Calculated properties

HSE run on La2PtPd, (11-20)-cut slab, thickness ≈ 8 Å, indexed as {110} in the underlying cubic cell, Gd substituted for the outermost La (remark: doubtful: this k-mesh is coarse for a metal) finished: E_vac − EF = 3.47 eV
vdW-DF2 run on Y3CoTe in P2_1/m, No. 11, (1 1 0) surface, 10.4 Å thick film finished: E_vac − EF = 3.59 eV
GGA-PBEsol run on Ga8Sn in I4/mmm, No. 139, (1 0 1) surface, 8.0 Å thick film finished: E_vac − EF = 4.20 eV
HSE run on Sc2PtPd, (110)-cut slab, roughly 9 Å in thickness, outermost Pd sites occupied by Li finished: E_vac − EF = 3.59 eV
SG4 run on ZrRuIrAl in F-43m, No. 216, (1 1 0) surface, 8.8 Å thick film finished: E_vac − EF = 4.23 eV
rev-vdW-DF2 run on YSc4AlN6 in C2/m, No. 12, (1 0 0) surface, 14.2 Å thick film finished: E_vac − EF = 3.38 eV
HSE run on CaPd2Sn in Pna2_1, No. 33, (1 0 0) surface, 11.2 Å thick film finished: E_vac − EF = 3.35 eV
DFT-LDA run on AuInBi in P6_3mc, No. 186, (11-20) surface, 9.0 Å thick film finished: E_vac − EF = 4.09 eV